With r2SCAN meta-GGA, we obtain for B2NP in Pmc2_1, No. 26 a theoretical density of 3.186 g/cm^3, a ⟨dNN⟩ of 1.698 angstrom, a lattice parameter a of 2.885 angstrom, a lattice parameter b of 5.030 angstrom, a c of 4.784 angstrom and a mean distance between the boron site and the 2 closest atoms of 1.655 angstrom.
Calculations on WCuAl in Imma, No. 74 (lattice fixed to that of TaCuAl) with HISS yield a DOS within ~0.2 eV of EF of 0.209 states/eV per atom.
Calculations on MnAl (manganese aluminum) in Pm-3m, No. 221 ((110)-plane biaxial strain: -0.8%) with HSE06 hybrid DFT yield a net spin moment of 1.8 μ_B/atom.
With DFT-LDA, we obtain for Ga2BSb3 in P3m1 a ΔEf of 0.2 eV per atom.
With TM, we obtain for dhcp copper (remark: doubtful) a mean Fermi velocity ⟨vF⟩ of 9.642 10⁵ m/s.
With r2SCAN meta-GGA, we obtain for Ga2Al3P3As2 in R3m (-0.5% biaxial strain in the (0001) plane) a strain along the (0001) plane normal of 0.237 %.
With DFT (PBEsol), we obtain for Mn6Zn2CN in Fm-3m, No. 225 a longitudinal sound velocity vl (polycrystalline) of 7.027 km s⁻¹, a transverse acoustic velocity vT in polycrystalline form of 3.948 km s⁻¹ and an elastic-constant Debye temperature TD of 596.6 K.
With BEEF-vdW, we obtain for Li4SrBi2 in R-3m, No. 166 a hole eff. mass (directional harmonic avg.) of 0.170 m_0.
With MACE-MPA-0 (machine-learned potential), we obtain for PdAgC2 in R-3m, No. 166 (remark: doubtful: it relaxed to a cell whose proportions differ from the given one's by over 8%) a bulk modulus of 95 GPa.
Calculations on Sn3Ge3S3Te2Se in Cm, No. 8 with PET-MAD-S 1.6 (machine-learned potential) yield a volume of 27 Å³/atom.
Calculations on PbSnS2 in R-3m (+1.5% biaxial strain in the (0001) plane) with CHGNet 0.3.0 (machine-learned potential) yield an energy relative to the unstrained structure of 0.734 meV atom⁻¹ and a mean in-plane stress σ∥ (positive = tensile) of 0.317 GPa.
With DFT (PBEsol), we obtain for TaMnIrNi in Pmmm a ΔEf of -0.4 eV per atom.
With HSEsol, we obtain for LiTlS in P3m1 (+2.25% shear strain between [0001] and [1-100]) a calculated min. direct gap of 2.477 eV.
Calculations on V2Ti2CN in Pm, No. 6 with PET-OMat-S (machine-learned potential) yield a shear modulus (VRH average) of 98.82 GPa, a VRH-averaged elastic modulus E of 256.3 GPa, a Poisson's ratio (Hill) of 0.297, a longitudinal sound velocity vl (polycrystalline) of 8.052 km s⁻¹, a transverse acoustic velocity vT in polycrystalline form of 4.329 km s⁻¹ and an elastic-constant Debye temperature TD of 633.2 K.
Calculations on CaGeIn4Se8 in R3m with SevenNet-0 (machine-learned potential) yield a shear modulus (VRH average) of 4.86 GPa, a VRH-averaged elastic modulus E of 14.03 GPa, an elastic constant C11 of 61.48 GPa, an elastic constant C12 of 40.00 GPa, an elastic constant C13 of 32.78 GPa and an elastic constant C33 of 41.38 GPa.
With r2SCAN meta-GGA, we obtain for Zn2FeH6 in Fm-3m, No. 225 a volume of 7 Å³/atom.
Calculations on Nb2Pd in P4/nmm, No. 129 with HSE06 hybrid DFT yield a DOS within ~0.2 eV of EF of 0.648 states/eV per atom.
With DFT (PBEsol), we obtain for CsHBrI in Pm a volume of 41 Å³/atom.
Calculations on KNdTe2 in R-3m, No. 166 with PBEsol+U yield a largest on-site spin moment of 3.023 μB.
With r2SCAN meta-GGA, we obtain for Ga4PNSb2 in Amm2 a frequency of the lowest Γ-point optical mode (negative values denote imaginary frequencies) of 48.21 1/cm.
Calculations on Li2HfCl6 (lithium hexachlorohafnate) in P-31m, No. 162 with PET-OMAD-S+D3(BJ) (machine-learned potential) (remark: without LO-TO splitting) yield a top zone-centre optical mode of 336 1/cm.
With SCAN, we obtain for Au2CdSnSeSTe2 in Cm (remark: doubtful: it includes the strain energy of another functional's geometry) a ΔEf of -0.2 eV per atom.
Calculations on ordered Hg0.2Cd0.8Se0.2Te0.8 in R3m, No. 160 ((0001)-plane biaxial strain: +1.5%) with PBEsol+D3(BJ) (remark: doubtful: the gap is so narrow that the bands may be crossed or inverted) yield a calculated bandgap energy of 0.0 eV.
With DFT-LDA, we obtain for ordered Ga0.75Al0.25P0.5Sb0.5 in P3m1, No. 156 (uniaxial [11-20] strain of +2%, laterally clamped) a DOS within ~0.2 eV of EF of 0.049 states/eV per atom.